DFT results

Formula, Space group, Functional, Remark, Formation energy referenced to the Pc phases of Ag₂ZnSiS₄ and Ag₂ZnSiSe₄ [meV/atom]
Zn₂Ag₄Si₂Se₇S, "P1, #1", hybrid DFT (HSE06), doubtful: it includes the strain energy of another functional's geometry, 0.515